Computed values

Ni grown on Ni(111) by thermal ALD with NiCp2 as the precursor and O<sub>3</sub> then H<sub>2</sub> as sequential co-reactants, doses: 10 Pa for 2 s then 100 Pa for 10 s then 100 Pa for 10 s, with 5 s purges by a mean-field microkinetic model on rev-vdW-DF2 (worse than guessing on published processes) (remark: this model missed its lab check; may miss an oxide, with no Hubbard U; the model has no sink for the precursor's carbon, so any that stays limits growth; self-limited growth) -> net Ni deposition per ALD cycle at 300 °C 1.7 atoms/nm², net Ni deposition per ALD cycle at 400 °C 1.7 atoms/nm²